Computed values

Formula, Symmetry, Method, Remark, Result
V₂SiO₄, No. 227, r2SCAN+U, -, maximum local magnetic moment 2.14 Bohr magnetons; spontaneous magnetization 0.00 T; ferromagnetic stabilization energy relative to the lowest competing magnetic order -350 meV per magnetic atom
intermetallic Ru₂TaSn, No. 225, PBE, -, ρ 12.77 g/cm³; energy relative to the most stable decomposition products -8 meV/atom; E_coh 6.44 eV atom⁻¹; N(E_F) 1.23 per eV per atom
Sm5CuBi3, P63/mcm, r²SCAN, 4f moments left out; the magnetic order is undecided, maximum local magnetic moment 0.04 Bohr magnetons; spontaneous magnetization 0.02 T; magnitude of the spin polarization at the Fermi level 8 %; ferromagnetic stabilization energy relative to the lowest competing magnetic order 0.0 meV per magnetic atom
K₄TeI₂, No. 91, r2SCAN+rVV10, -, ΔE_f -1.37 eV atom⁻¹